## Co in P6₃/mmc, hexagonal, F–vacancy complex, ferromagnetic phase
RPBE results
remark: not checked against measurements
log10 of the vacancies per host atom needed to trap half of the F (100 °C): -37.7
log10 of the vacancies per host atom needed to trap half of the F (400 °C): -21.4
log10 of the vacancies per host atom needed to trap half of the F (800 °C): -13.8